Computed values

Sb6 cluster adsorbed on clean InP(110), unreacted with the surface | PBEsol (remark: the same calculation in r2SCAN+rVV10 missed its lab check) | energy of the heaped or upright form less the flat-lying form -0.48 eV